r²SCAN predicts that an Ag<sub>Mo</sub> center (site 2 of 3) in trigonal Nb<sub>2</sub>W<sub>2</sub>Mo<sub>3</sub>C<sub>7</sub> (space group P3m1, trigonal) (16.7% Ag doping) has a density of states within about 0.4 eV of the Fermi level of 0.335 states/eV per atom.
HSE predicts that a neutral V<sub>Ca</sub> center (next to 3 Ca, 1 La and 12 Ni) in rhombohedral Ca<sub>3</sub>LaNi<sub>8</sub> (space group R3m, rhombohedral) (36-atom supercell) has a density of states within about 0.4 eV of the Fermi level of 0.425 states/eV per atom.
LAK gives tetragonal cupric oxide (space group P4<sub>2</sub>/mmc, tetragonal) a density of states within about 0.4 eV of the Fermi level of 0.575 states/eV per atom.
rev-vdW-DF2 predicts that 1T-titanium ditelluride has a density of states within about 0.4 eV of the Fermi level of 0.554 states/eV per atom.
GFN1-xTB (tight binding) gives a neutral S vacancy (3-fold site) in Pt4PdS8 (space group R-3m) (26-atom cell) a density of states within about 0.4 eV of the Fermi level of 0.398 states/eV per atom.
r²SCAN predicts that an In<sub>Nb</sub> center in tetragonal NbRh (space group P4/mmm, tetragonal) (12.5% In doping) has a density of states within about 0.4 eV of the Fermi level of 0.754 states/eV per atom.
r2SCAN+D3(BJ) gives triclinic Sc<sub>2</sub>Mo<sub>2</sub>C<sub>3</sub> (space group P-1, triclinic) a density of states within about 0.4 eV of the Fermi level of 0.365 states/eV per atom.
HSE predicts that a neutral V<sub>Ga</sub> center (site 2 of 3) in tetragonal Ba<sub>2</sub>Zn<sub>3</sub>Ga<sub>4</sub>Sn (space group P-4m2, tetragonal) (30-atom supercell) has a density of states within about 0.4 eV of the Fermi level of 0.299 states/eV per atom.
r2SCAN+rVV10 gives tetragonal Zr<sub>5</sub>Te<sub>4</sub> (space group I4/m, tetragonal) a density of states within about 0.4 eV of the Fermi level of 0.622 states/eV per atom.
r²SCAN predicts that orthorhombic Ba<sub>2</sub>InGa<sub>3</sub> (space group Fmmm, orthorhombic) has a density of states within about 0.4 eV of the Fermi level of 0.547 states/eV per atom.
SCAN gives an Au<sub>Ag</sub> center in tetragonal Hf<sub>3</sub>Mn<sub>2</sub>Ag (space group P4/mmm, tetragonal) (1/4 substitution) a density of states within about 0.4 eV of the Fermi level of 0.594 states/eV per atom.
HISS gives a neutral Ru<sub>Be</sub> center (site 1 of 2) in hexagonal Be<sub>2</sub>Ru (space group P6<sub>3</sub>/mmc, hexagonal) (36-atom supercell) a density of states within about 0.4 eV of the Fermi level of 0.450 states/eV per atom.
GGA-PBEsol gives tetragonal Sr<sub>2</sub>Pt<sub>3</sub>AuSi<sub>4</sub> (space group P-4m2, tetragonal) a density of states within about 0.4 eV of the Fermi level of 0.425 states/eV per atom.
r2SCAN+SOC gives a neutral Se vacancy (site 1 of 3) in Sc6PtSe5 (space group C2/m) (36-atom cell) a density of states within about 0.4 eV of the Fermi level of 0.491 states/eV per atom.
AM05 predicts that WTi2C2Si (space group P63/mmc) has a density of states within about 0.4 eV of the Fermi level of 0.472 states/eV per atom.
OFR2 predicts that trigonal Sc<sub>3</sub>Zn<sub>2</sub>Ga (space group P-3m1, trigonal) has a density of states within about 0.4 eV of the Fermi level of 0.674 states/eV per atom.
HISS gives a neutral Si vacancy (site 11 of 15) in SnSi15 (space group P3m1) (64-atom cell) a density of states within about 0.4 eV of the Fermi level of 0.058 states/eV per atom.
GGA-PBEsol gives Zn substituting for Mg (next to 4 Ag and 2 Mg) in Sr2Mg3Ag2 (space group C2/m) (1 in 12) a density of states within about 0.4 eV of the Fermi level of 0.540 states/eV per atom.
rev-vdW-DF2 predicts that a Ni<sub>Co</sub> center in hexagonal Co<sub>3</sub>Si (space group P6<sub>3</sub>/mmc, hexagonal) (1/18 substitution) has a density of states within about 0.4 eV of the Fermi level of 1.305 states/eV per atom.
DFT-LDA gives rhombohedral Ta<sub>2</sub>WB<sub>6</sub> (space group R-3m, rhombohedral) a density of states within about 0.4 eV of the Fermi level of 0.363 states/eV per atom and an energy of mixing from TaB2 and WB2 in the P6/mmm structure of 1.622 meV/atom.
HSE12 gives Nb3Mo3AgAl (space group R3) a density of states within about 0.4 eV of the Fermi level of 0.725 states/eV per atom.
r²SCAN predicts that a La<sub>Ba</sub> center in tetragonal BaYIn<sub>2</sub> (space group P4/mmm, tetragonal) (1/8 substitution) has a density of states within about 0.4 eV of the Fermi level of 0.617 states/eV per atom.
DFT-LDA predicts that cubic La<sub>6</sub>AlCrO<sub>2</sub> (space group Fm-3m, cubic) has a density of states within about 0.4 eV of the Fermi level of 0.958 states/eV per atom, a spin polarisation near the Fermi level of 0.70 % and a largest spin moment on one atom of 3.964 μB.
DFT-LDA predicts that monoclinic TaW<sub>3</sub>S<sub>5</sub>Se<sub>3</sub> (space group Pm, monoclinic) has a density of states within about 0.4 eV of the Fermi level of 0.237 states/eV per atom.
r²SCAN gives a neutral Pt<sub>Ir</sub> center in tetragonal BaIrPtGa<sub>2</sub> (space group P4/nmm, tetragonal) (30-atom supercell) a density of states within about 0.4 eV of the Fermi level of 0.420 states/eV per atom.
HSE predicts that W substituting for Al in purple plague (AuAl2) (space group Fm-3m) (1 in 16) has a density of states within about 0.4 eV of the Fermi level of 0.221 states/eV per atom.
mBEEF gives a neutral Al vacancy (site 1 of 4) in Al (space group P31m) (54-atom cell) a density of states within about 0.4 eV of the Fermi level of 0.431 states/eV per atom.
r²SCAN predicts that hexagonal TaNbCAs (space group P6<sub>3</sub>mc, hexagonal) has a density of states within about 0.4 eV of the Fermi level of 0.320 states/eV per atom.
TM gives an I<sub>Se</sub> center (next to 3 Zr) in trigonal ZrPtSe<sub>2</sub>Te<sub>2</sub> (space group P3m1, trigonal) (1/8 substitution) a density of states within about 0.4 eV of the Fermi level of 0.302 states/eV per atom.
HSE gives a neutral V<sub>O</sub> center in cubic LaCu<sub>7</sub>O<sub>12</sub> (space group Im-3, cubic) (40-atom supercell) a density of states within about 0.4 eV of the Fermi level of 0.231 states/eV per atom.
r²SCAN predicts that a Si<sub>Ga</sub> center (8-fold site) in monoclinic Y<sub>3</sub>Ir<sub>2</sub>Ga<sub>9</sub> (space group C2/m, monoclinic) (1/18 substitution) has a density of states within about 0.4 eV of the Fermi level of 0.237 states/eV per atom.
DFT-LDA gives tetragonal YFeIrSi<sub>2</sub> (space group I-4m2, tetragonal) a density of states within about 0.4 eV of the Fermi level of 0.553 states/eV per atom.